{"compound": "orthorhombic rubidium silver vanadium selenide Rb2AgVSe4 (1 0 0) surface", "space_group": "Fddd, no. 70", "system": "7.4 Å thick film", "method": "r²SCAN+rVV10", "E_vac − E_VBM [eV]": 4.09}
{"compound": "orthorhombic nickel tin antimonide Ni8Sn2Sb", "space_group": "Immm, no. 71", "method": "rev-vdW-DF2", "remark": "doubtful: it includes the strain energy of another functional's geometry", "formation energy per atom [eV/atom]": -0.15}
{"compound": "monoclinic Y-Pt-In compound YPt2In", "space_group": "P21/m, no. 11", "method": "PBEsol", "remark": "without LO-TO splitting", "top zone-centre optical mode [cm-1]": 179}
{"compound": "monoclinic potassium lithium hafnium selenide K2Li2HfSe4 (0 1 0) surface", "space_group": "C2/m, no. 12", "system": "8.0 Å thick film", "method": "r2SCAN", "surface energy per unit area [J/m^2]": 0.44}
{"compound": "hexagonal La-Ru-Co compound La2RuCo3", "space_group": "P63/mmc, no. 194", "system": "Ir on the Ru site (Ir(Ru)), on 1 of 6 sublattice sites", "method": "AM05", "electronic density of states near the Fermi level (within about 0.4 eV) [states/eV per atom]": 1.377}
{"compound": "CoAl6Si2", "space_group": "P31m", "system": "In substituting for Si, 1 in 12", "method": "PBEsol", "remark": "doubtful", "substitutional energy [eV]": 0.89}
{"compound": "cubic Nb-Ir-Co compound NbIrCo4", "space_group": "F-43m, no. 216", "system": "neutral N interstitial defect (N(i)), 24-atom supercell", "method": "HSE06", "remark": "doubtful: the cells may be in different spin or electronic states, so their differences needn't come from the stated change", "electronic density of states near the Fermi level (within about 0.4 eV) [states/eV per atom]": 0.270, "spin polarization near the Fermi level [%]": -21.88, "total spin moment per cell [Bohr magnetons]": 30.86}
{"compound": "orthorhombic lanthanum rhodium oxide La3RhO7", "space_group": "Cmcm, no. 63", "method": "MACE-MPA-0 (machine-learned potential)", "Voigt–Reuss–Hill shear modulus [GPa]": 48.00, "polycrystalline Young's modulus (Hill) [GPa]": 124.9, "highest Γ-point phonon frequency of the simulation cell [cm-1]": 539.7, "ν_H": 0.301, "polycrystalline longitudinal sound velocity [km/s]": 5.071, "aggregate shear-wave velocity V_S [km/s]": 2.706}
{"compound": "tetragonal Mo-Cu-Al compound MoCuAl4", "space_group": "P4/mmm, no. 123", "system": "Fe on the Cu site (Fe(Cu)), on 1 of 4 sublattice sites", "method": "r²SCAN+rVV10", "electronic density of states near the Fermi level (within about 0.4 eV) [states/eV per atom]": 0.501, "spin polarization near the Fermi level [%]": -5.36, "total spin moment per cell [Bohr magnetons]": 3.375, "largest on-site spin moment [Bohr magnetons]": 1.971}
{"compound": "rhombohedral magnesium rhodium zinc oxide MgRh3Zn2O8", "space_group": "R-3m, no. 166", "system": "neutral O vacancy (V(O)) (next to 1 Mg, 2 Rh and 1 Zn), 28-atom supercell", "method": "PBEsol+DMFT", "maximum dynamically screened moment of a d shell in the paramagnetic state [Bohr magnetons]": 0.112, "max. instantaneous d moment [Bohr magnetons]": 1.119}
{"compound": "rhombohedral Ni-Au-Sn compound Ni2AuSn4 (10-11) surface", "space_group": "R-3m, no. 166", "system": "3.6 Å thick film", "method": "SG4", "WF [eV]": 4.11}
{"compound": "rhombohedral S4Te3Zn7", "space_group": "R3m, no. 160", "system": "Sb on the Te site (Sb(Te)) (site 1 of 3), on 1 of 9 sublattice sites", "method": "r2SCAN", "length of lattice vector a [Å]": 4.021, "c-axis lattice parameter [Å]": 69.61, "doped-site bond distance d_avg, averaged over the 4 nearest neighbours [Å]": 2.547, "per-atom volume change ΔV/V_0 [%]": -0.276}